Computed values

formula  symmetry  case  measured  theory  remark  E_f [eV/atom]
monoclinic GeN₄Si₂  Pm  -  -  PET-OMAD-S (machine-learned potential)  -  -0.9
Si4GeC3  P-43m  -  -  DFT-PBEsol  -  0.2
monoclinic ordered Hf₂.₅Zr₀.₅Al₀.₅Ga₀.₅N  Cm  -  -  PET-MAD-S 1.6 (machine-learned potential)  -  -1.1
WCu  Cmme  -  -  DFT (LDA)  -  0.2
monoclinic ordered In₀.₅Al₀.₅P₀.₅Sb₀.₃₇₅As₀.₁₂₅  Cm  -  -  SevenNet-l3i5 (machine-learned potential)  -  -0.3
orthorhombic IrO₄Ru  Cmmm  -  -  DFT (LDA)  doubtful: it includes the strain energy of another functional's geometry  -1.4
cubic ordered Na₁.₂₅Li₀.₇₅O  P4̄3m  -  -  PBEsol+D3(BJ)  -  -1.5
rhombohedral Sb₂Se₂Te  R3̄m  -  -  SevenNet-l3i5+D3(BJ) (machine-learned potential)  -  -0.2
monoclinic BiS₂Se₂Ta  Cm  -  -  PBE+D3(BJ)  -  -0.5
trigonal CdSb₂Zr  P3m1  -  -  DFT-PBEsol  -  -0.1
cubic Mn₆Ni₁₆P₇  Fm3̄m  -  -  DFT-PBEsol  -  -0.5
tetragonal ordered Ga₀.₂Al₀.₈P  I4̄  -  -  DFT-r2SCAN  doubtful: it includes the strain energy of another functional's geometry  -0.7
ordered W₀.₅Mo₀.₅Te₁.₂₅Se₀.₇₅  -  sheet  -  vdW-DF-cx  doubtful: it includes the strain energy of another functional's geometry  -0.2
rhombohedral Bi₂I₂MnP₂  R3̄m  sheet, 1-layer slab  -  DFT (LDA)  doubtful: it includes the strain energy of another functional's geometry  -0.1
monoclinic ordered NbBr₂.₅Cl₁.₅  Cm  -  -  PET-MAD-S 1.6+D3(BJ) (machine-learned potential)  -  -1.4
Pt₃S₂Se₃Te  -  sheet  -  DFT-PBEsol  -  -0.4
triclinic ordered Ga₀.₈Al₀.₂As₀.₁P₀.₃Sb₀.₆  P1  -  -  PET-MAD-S 1.6+D3(BJ) (machine-learned potential)  -  -0.3
tetragonal ordered FeS₀.₅Se₀.₅  P4mm  -  -  MACE-MPA-0 (machine-learned potential)  doubtful: it includes the strain energy of another functional's geometry  -0.4
1T-Se₂Sn  -  -  formation enthalpy -124.7 kJ/mol, or -0.4308 eV/atom (298 K)  DFT (LDA)  doubtful: it includes the strain energy of another functional's geometry  -0.3
Ti2Te2P  R-3m  -  -  DFT (LDA)  -  -1.0
monoclinic Cr₃STi₃  Cm  -  -  DFT (LDA)  -  -0.2
Sn3Ag4In5  Cm  -  -  PET-MAD-S 1.6 (machine-learned potential)  -  0.0
monoclinic ordered Hf₀.₅Zr₀.₅S₂  P2/m  -  -  PET-OMAD-S+D3(BJ) (machine-learned potential)  -  -1.7
hexagonal ordered Cs₃OI₀.₅Cl₀.₅  P6̄m2  -  -  rev-vdW-DF2  doubtful: it includes the strain energy of another functional's geometry  -1.5
rhombohedral ordered Hg₀.₅Zn₀.₅S  R3m  -  -  DFT-PBEsol  -  -0.5
cubic AuCdMg₂  Fm3̄m  -  -  PBE+D3(BJ)  doubtful: it includes the strain energy of another functional's geometry  -0.4
rhombohedral ordered Na₀.₅Li₀.₅BiO₃  R32  -  -  DFT-r2SCAN  -  -1.2
rhombohedral Hf₃N₈Si₃  R3  -  -  DFT-PBEsol  -  -1.2
monoclinic ordered CdAl₀.₅Ga₁.₅Se₄  C2  -  -  DFT-r2SCAN  -  -0.8
orthorhombic B₄FeTh  Cmmm  -  -  SCAN  doubtful: it includes the strain energy of another functional's geometry  -0.5
triclinic Cl₇FI₃Sb  P1  -  -  SevenNet-0+D3(BJ) (machine-learned potential)  -  -0.8
triclinic Al₃AsIn₃P₅  P1  -  -  PBE+D3(BJ)  doubtful: it includes the strain energy of another functional's geometry  -0.4